Formula & System & Theory & Remark & Quadrupole coupling C_Q of ⁷¹Ga [MHz] & Field-gradient asymmetry η \\
\hline
amorphous In-Ga oxide (In:Ga = 1:1) & Ga atom (neighbours O at 1.84, 1.86, 1.87 and 1.89 Å; nearest metal Ga at 3.02 Å; 3.1 Å from the defect) at interstitial H (charge +1; as a hydroxyl; nearest metals In at 2.7 Å, Ga at 2.7 Å, In at 2.7 Å, Ga at 2.8 Å and In at 2.9 Å) & HSE06 on r2SCAN geometries & such values missed their lab check; a learned potential made the glass; includes a lasting rearrangement of the glass & -14.4 & 0.41 \\